formula; symmetry; method; volume [Å^3/atom]
Hf3VCN2; #107; DFT-r2SCAN; 12.7